Simulation summary

Calculations on gaseous SbMe2(tBu) (name: (tert-butyl)dimethylantimony) with ωB97M-V//ωB97X-D3(BJ) yield a ΔE for cation relaxation from the neutral equilibrium structure of -0.47 eV.

Calculations on the gas-phase oxygen transfer Rh(CH2CHCH2)(CO)2 + N2O → RhO(CH2CHCH2)(CO)2 + N2 with ωB97M-V//ωB97X-D3(BJ) yield an Eckart tunnelling correction κ for the highest-energy TS at 100 °C of 1.4, an Eckart tunnelling correction κ for the highest-energy TS at 200 °C of 1.2, an Eckart tunnelling correction κ for the highest-energy TS at 300 °C of 1.1 and an Eckart tunnelling correction κ for the highest-energy TS at 400 °C of 1.1.

With ωB97M-V/SMD//B3LYP-D4, we obtain for Si–Ge bond cleavage in Si(OH)3-Ge(SiH3)3 (a cluster model of SiGe) by OH⁻ in aqueous solution (3 additional explicit water molecules, 1 M etchant, associative mechanism) (remark: this method missed its lab check; in ωB97M-V/SMD it lies below a neighboring minimum, so is no barrier from that side) a Gibbs free energy change ΔG on going from the separated reactants to the second TS (Si–Ge scission) at 25 °C of -8.9 kJ/mol.

Calculations on the Ga_{Zr}–Ga_{Zr} center in m-ZrO2 (most stable geometry for each charge state) with HSE06 (remark: not checked against measurements) yield a minimum principal component of the elastic dipole tensor, charge state -2, Fermi level at the valence band maximum (positive for expansion) of -12.4 eV, an elastic dipole P_mid (intermediate eigenvalue, positive for outward expansion of the crystal), charge -2, EF = VBM of -2.8 eV and a most positive principal value of the elastic dipole tensor for charge state -2, Fermi level pinned at the VBM (positive for an expansive defect) of 0.9 eV.

Calculations on the Ga(OH)2(H2O)-SbH2 + Br2 reaction in water (Ga–Sb bond oxidation, cluster model of GaSb) (3 extra explicit H2O, [etchant] = 1 M, multistep oxidation pathway) with LC-ωPBE-D3(BJ)/SMD//B3LYP-D4 (remark: this method missed its lab check; includes the metal's uptake of water; the metal may hold too few waters) yield a ΔG_INT1 vs. separate reactants (oxidant split, bond unbroken, no new ligand other than H2O on the metal, 25 °C) of -191.2 kJ/mol, a relative Gibbs free energy of intermediate 2 vs. separated reactants, target bond still intact, no new ligand other than water on the metal after oxidant cleavage, at 25 °C of -219.8 kJ/mol and a ΔG(separated reactants → product complex) at 25 °C of -280.3 kJ/mol.

With r2SCAN+rVV10, we obtain for the reaction Si-O + H2S → Si-SH + H-O of one molecule with one Si-O bond in organosilicate glass (SiCOH) with one methyl group to three Si (modelled as Si30C10O55H30) (at one 1.62 Å bond picked as typical, with the attacked Si bonded to 4 O, and the leaving O to 2 Si at an angle of 136° to the bond, in the product) (remark: the glass is a bond-switching model) a distance between the attacked Si and the leaving O of 3.11 angstrom, a separation between the Si under attack and the incoming molecule's S of 2.11 angstrom, a separation between the incoming molecule's S and the transferred H of 3.41 angstrom and an internuclear distance r from the migrating H to the leaving-group O of 0.98 angstrom.

With r2SCAN+rVV10//rev-vdW-DF2, we obtain for the *Si(CH3)2(OC(CH3)(CHC(CH3)(O))) → *acac + *Si(CH3)2 step on platinum (111) (acac: acetylacetonate) (remark: not checked against measurements) a reaction energy relative to isolated adsorbed species, without coadsorbate interactions of 0.52 eV.

With rev-vdW-DF2, we obtain for CH2N(CH2)CH2 on the (001) face of Al/Cu-terminated η2-CuAl in the b < c < a setting a shortest adsorbate-to-substrate C–Al bond distance of 2.08 angstrom and a longest C–N bond in the adsorbed species of 1.43 angstrom.

Calculations on an H atom (neighbours Zn at 1.67 Å (which has 3 O), In at 2.07 Å (5 O); nearest O at 2.67 and 2.75 Å) at interstitial H (charge -1; as H on metal; nearest metals Zn at 1.7 Å, In at 2.1 Å, In at 3.0 Å, Zn at 3.3 Å and In at 3.9 Å) in amorphous indium-zinc oxide (2:1 In:Zn) with r²SCAN (remark: such values missed their lab check, which had only other elements; a learned potential made the glass; usually not the lowest form at this charge) yield a ²H quadrupolar coupling constant (C_Q) of 0.040 MHz and an electric-field-gradient (EFG) asymmetry η of 0.76.

With G0W0@ωB97X-D3(BJ)//ωB97X-D3(BJ), we obtain for gaseous AlMe2(OtBu) (name: (tert-butoxo)dimethylaluminium) (remark: not checked against measurements) a vertical ionization energy from occupied level 8 (counted from the HOMO, degenerate levels as one) of 14.1 eV, a vertical ionization energy from occupied level 9 (counted from the HOMO, degenerate levels as one) of 14.1 eV, a vertical ionization energy from occupied level 10 (counted from the HOMO, degenerate levels as one) of 15.4 eV, a vertical ionization energy from occupied level 11 (counted from the HOMO, degenerate levels as one) of 16.0 eV, a vertical ionization energy from occupied level 12 (counted from the HOMO, degenerate levels as one) of 18.5 eV and a vertical ionization energy from occupied level 13 (counted from the HOMO, degenerate levels as one) of 21.8 eV.

Calculations on a Zn atom (bonded to 4 O; 3.54 Å from the defect) at an O vacancy (charge +2; the missing O was bonded to 2 Ga and 2 Zn; nearest metals Ga at 2.1 Å, Zn at 2.2 Å, Zn at 2.4 Å, Ga at 2.4 Å and Zn at 3.2 Å) in amorphous In-Ga-Zn oxide (In:Ga:Zn = 2:1:3) with LAK on r2SCAN geometries (remark: such values missed their lab check; a learned potential made the glass) yield a ⁶⁷Zn quadrupole coupling C_Q (eQV_zz/h) of -26.6 MHz.

Calculations on Ce_{Mo} in rhombohedral MoS2 with r2SCAN+rVV10 with HSE06 band edges (remark: not checked against measurements) yield an E_ZPL (electron capture, initial charge -1) of 0.91 eV, a Franck-Condon shift dFC for capture of an electron by a center of charge -1 of 0.04 eV and a free-to-bound emission linewidth at 300 K (electron capture in charge state -1) of 0.10 eV.

Calculations on a freestanding (001)-oriented tetragonal HfO2 (P42/nmc) thin film with a thickness of 6 cation layers (hkl in the 3.6 × 3.6 × 5.2 Å cell setting, 1 NH3/25 Å² adsorbed on each face) with r2SCAN+rVV10 (remark: not checked against measurements; the film left that phase as it relaxed, and what it became depends on the search) yield a surface relaxation of the metal-layer spacing d_1,2 compared with the bulk crystal (first layer outermost, mean of both surfaces) of 3.3 %, a surface relaxation of the metal-layer spacing d_2,3 compared with the bulk crystal (first layer outermost, mean of both surfaces) of 3.3 % and a surface relaxation of the metal-layer spacing d_3,4 compared with the bulk crystal (first layer outermost, mean of both surfaces) of 3.1 %.

With r2SCAN+rVV10, we obtain for SiMe3(NMe2) adsorbed on bare α-Al2O3(1-102) (non-dissociative adsorption, θ = 0.82 nm⁻²) a surface deformation energy of 0.40 eV, an E_def(adsorbate) of 0.49 eV, an interaction energy of the strained adsorbate and surface in the distortion/interaction analysis of -2.67 eV and a nonlocal correlation contribution to the adsorption energy (dispersion) of -0.61 eV.

With r2SCAN with half a core hole, we obtain for an O atom (neighbours Ga at 1.83 Å (which has 5 O), Ga at 1.89 Å (5 O), In at 2.24 Å (6 O)) in amorphous phase of In-Ga-Zn-O with 1:2:1 cation stoichiometry (sample 8, generated by quenching, no defect introduced, smeared by 1 eV, energy axis anchored to the peak position measured for ZnO) (remark: such values missed their lab check; a learned potential made the glass) a photon energy at which the O K-edge absorption cross section first reaches 0.25 Mb of 532.50 eV, an intensity-weighted mean energy of the O K-edge absorption (528–548 eV) of 538.95 eV, a photon energy of the 1st of 2 absorption maxima at the oxygen K edge of 534.7 eV and an O K-edge absorption peak energy (2nd of 2 peaks) of 536.8 eV.

With DD-PBE0 on HSE06 geometries, we obtain for the V_{Al}–Sc_{Al} center in w-AlN (charge 0, spin 3/2, about Cs symmetry, nucleus: Al with 4 N at 1.87 to 1.89 Å, 1.87 Å from the atom with the most spin, mean of 2 alike, the lower in isotropic coupling's size of 2 such) (remark: the isotropic part lacks core polarization) an a_iso(²⁷Al) of -8.71 MHz and a ²⁷Al anisotropic hyperfine constant b (A∥ = a + 2b) of 0.38 MHz.